Simulation summary

amorphous In-Zn oxide (In:Zn = 5:1), O atom (neighbours Zn at 1.98 Å (which has 4 O), In at 2.08 Å (5 O), In at 2.15 Å (6 O)), defect-free, quenched sample 3, 1 eV broadening, energy scale calibrated to ZnO's measured peak; r2SCAN with a full core hole (remark: such values missed their lab check; a learned potential made the glass); O K-edge onset energy (σ = 0.25 Mb) 531.26 eV; O K-edge XAS intensity-weighted average energy (IWAE, 528–548 eV) 538.33 eV; photon energy of the 1st of 3 absorption maxima at the oxygen K edge 533.4 eV; photon energy of O K-edge absorption peak 2 of 3 536.9 eV; O K-edge XANES peak position (peak 3 of 3) 545.6 eV